dried amorphous SiO2, with strained, exposed Si and 1.4 free OH per nm², reaction O-H* + HfCl4 → O-HfCl3* + HCl (first ligand exchange), 1.45 nm² surface cell by ωB97M-V//r2SCAN+rVV10 (remark: not checked against measurements; one patch of a glass that a learned potential made) → reactant adsorption energy (negative if bound) -1.31 eV, energy change on going from the separated reactants to the separated products -0.41 eV, energy of reaction from isolated reactants to adsorbed products, before any product desorbs -0.84 eV, energy of desorption of the gaseous product 0.43 eV
half-OH, half-H terminated Si(100)-(2×1) surface (one of each per dimer, every OH on the same side of the row), etch step (*Si)2(*SiH)Si(OH) + HBr(g) → (*Si)(*SiH)SiBr(OH) + *SiH (HBr breaking the Si-Si back bond), 1.18 nm² surface cell by HSE06-D3(BJ)//r2SCAN+rVV10 (remark: not checked against measurements) → reactant adsorption energy before reaction (negative means binding) -0.51 eV, ΔE from the separated reactants to the product -0.58 eV